When VN₂O₇ (P2₁/c) is calculated with r²SCAN+U+rVV10, the net magnetic moment μ is 0.00 μB/atom. We ran r²SCAN+rVV10 on IrPtSnSiSb (Cmc2₁) and found that its net magnetic moment μ is 0.00 μB/atom. We ran r²SCAN+U on Cu₄VO₄ (C2/m) (remark: the magnetic order is undecided) and found that its net magnetic moment μ is 0.22 μB/atom. When Sc₃TiPd₄Sb₄ (P4̄3m) is calculated with r²SCAN+rVV10 (remark: the magnetic order is undecided), the net magnetic moment μ is 0.00 μB/atom. When ZrSn₂O₆ (Pbcn) is calculated with r²SCAN, the net magnetic moment μ is 0.00 μB/atom. When WP2Se7 (R-3m) is calculated with r²SCAN+rVV10, the net magnetic moment μ is 0.00 μB/atom. We ran r²SCAN on half-Heusler MgNiSb and found that its net magnetic moment μ is 0.00 μB/atom. When MoSiO₅ (P4/n) is calculated with r²SCAN, the net magnetic moment μ is 0.00 μB/atom. When Ni3Pd9B2 (P-3m1) is calculated with r²SCAN, the net magnetic moment μ is 0.00 μB/atom. We ran r²SCAN on ScTi₂Mn (Immm) and found that its net magnetic moment μ is 0.05 μB/atom. We ran r²SCAN+rVV10 on CuMoTe2S6 (Pca21) and found that its net magnetic moment μ is 0.00 μB/atom. When Ti₇Ge (P6̄m2) is calculated with r²SCAN, the net magnetic moment μ is 0.00 μB/atom. When Ca2PdZrO6 (C2/m) is calculated with r²SCAN, the net magnetic moment μ is 0.00 μB/atom. When Ba₂RuNbO₆ (I4₁/amd) is calculated with r²SCAN, the net magnetic moment μ is 0.10 μB/atom. We ran r²SCAN+rVV10 on AgInO(AsO₄) (Pnma) and found that its net magnetic moment μ is 0.00 μB/atom. We ran r²SCAN+U on CaLaMgNbO₆ (P2₁) and found that its net magnetic moment μ is 0.00 μB/atom. We ran r²SCAN+U on Ni₂FeNbO₆ (R3) and found that its net magnetic moment μ is 0.00 μB/atom. When CaHfO (Cm) is calculated with r²SCAN, the net magnetic moment μ is 0.01 μB/atom. We ran r²SCAN on Ca₄SiO₂ (I4/mmm) and found that its net magnetic moment μ is 0.00 μB/atom. When MoTcBr₇ (P2₁/m) is calculated with r²SCAN+rVV10, the net magnetic moment μ is 0.00 μB/atom. When Li₂Nb₃O₃ (Cm) is calculated with r²SCAN, the net magnetic moment μ is 0.00 μB/atom. When Ni₂HfO₄ (P4/nmm) is calculated with r²SCAN+U, the net magnetic moment μ is 0.00 μB/atom. When AuGaZrO4 (Cm) is calculated with r²SCAN, the net magnetic moment μ is 0.00 μB/atom. We ran GGA-PBEsol on MnFe₄Ga (Cmmm) and found that its net magnetic moment μ is 0.55 μB/atom.